Simulation summary

At the MACE-MPA-0 (machine-learned potential) level, Ir₁₂Co₂Ni [I4/m, No. 87] (biaxially strained by +1.6% in the (001) plane) shows an atomic volume of 14.0 A^3/atom.
At the r2SCAN level, La₂NiCuSi₄ [Amm2, No. 38] (biaxially strained by +1.2% in the (001) plane) shows an atomic volume of 18.6 A^3/atom.
According to r2SCAN, Na5AgAs2S8 [Pm] (-0.75% uniaxial strain along [010]) has an atomic volume of 25.6 A^3/atom.
At the PBEsol level, TaVAu₄Ni₂ [C222, No. 21] shows an atomic volume of 14.9 A^3/atom.